Simulation summary

crystal & space group & system & theory & remark & electron work function [eV] \\
\hline
(010) Co₂Ge₃ surface & C2/c & 9.9 Å thin film & BEEF-vdW & - & 4.67 \\
(100) V₈Au surface & I4/mmm & 17.7 Å thin film & HISS & doubtful: a missing or small moment may come from starting with too little spin, or none & 3.44 \\
(110) Ba₃Mg₂Zn surface & P4/mmm & 11.6 Å thin film & PBEsol & - & 2.51 \\
(101̄1) La₂CuAl₆Si₄ surface & R3̄m & 3.6 Å thin film & PBEsol & - & 4.13 \\
(110) ZrAuIn surface & F4̄3m & 6.8 Å thin film & HSE06 & doubtful: the k-mesh, or the interpolation on it, may be too coarse & 4.29 \\
La2CoSi & R3m & (11-20) surface, 6.1 Å film & HSE06 & - & 2.76 \\
Ni₂Al₂Se₅ & P3̄m1 & sheet, 2 monolayers & rVV10 & not the ground state; doubtful & 4.06 \\
GdCo₂B₂ & - & (101) film, thickness ~10 Å, Fe replacing the outermost Co atoms & r²SCAN & - & 4.79 \\
(0001) Ti₃Nb₂Al₂ surface & R3̄m & 6.7 Å thin film & LDA & - & 3.51 \\
(100) Mg₅HfAu₆ surface & C2/m & 13.9 Å thin film & HISS & - & 4.16 \\
(010) ScAgTe₂O₈ surface & Cmmm & 3.6 Å thin film & PBEsol & - & 5.62 \\
(112̄0) Ti₂Ru₄PtAl₃ surface & R3m & 6.4 Å thin film & vdW-DF2 & - & 4.89 \\
(100) MnAgZn surface & P4/nmm & 6.9 Å thin film & r²SCAN & doubtful & 3.97 \\
Co4PdAl5 & P4/mmm & (101) surface, 11.0 Å film & BEEF-vdW & - & 4.35 \\
(001) RuRh₂ surface & I4/mmm & 22.7 Å thin film & HSE06 & - & 4.76 \\
CaNi2Ga2 & I4/mmm & (100) surface, 4.1 Å film & PBEsol & - & 3.03 \\
Zr2Al3 & - & (110) film, about 9 Å thick ({210} on the underlying cubic axes) & PBEsol & - & 3.71 \\
(110) Zr₂AuAg surface & P4mm & 7.4 Å thin film & HSE06 & - & 4.17 \\
(101̄0) MgY₂S₃ surface & P3̄m1 & 9.8 Å thin film & HSE06 & - & 3.69 \\
(100) VCr₈ surface & I4/mmm & 17.0 Å thin film & r2SCAN+rVV10 & doubtful: a missing or small moment may come from starting with too little spin, or none & 4.42 \\
(100) LaNiRuGe₂ surface & I4̄m2 & 12.2 Å thin film & HISS & - & 3.76 \\
kotulskite (PdTe) & P6₃/mmc & (112̄0) surface, 12.5 Å thin film & r²SCAN & - & 4.78 \\
(112̄0) Nb₃WC₄ surface & R3̄m & 7.8 Å thin film & HSE06 & - & 3.93 \\
TiCo₄Ge₆ & - & (100) film, thickness: approx. 9 Å, indexing: ordered cell, substitution: Pd for outermost Co & HSE06 & - & 4.60 \\